wurtzite GaN doped with 8.33% Fe on the cation sites, unstressed, disorder represented by a single Ga₄₄Fe₄N₄₈ quasirandom cell | r2SCAN+rVV10 | u_avg (wurtzite internal parameter) 0.3768